Calculated properties

RPBE gives rhombohedral lithium niobate (LiNbO3) (space group #161) (LiNbO3-type, equibiaxial tensile strain in the (11-20) plane, relaxed along the plane normal) an average in-plane true stress at 0.8% biaxial strain of 1.46 GPa, an average in-plane true stress at 2% biaxial strain of 3.44 GPa, an average in-plane true stress at 4% biaxial strain of 5.88 GPa and an average in-plane true stress at 6% biaxial strain of 6.94 GPa.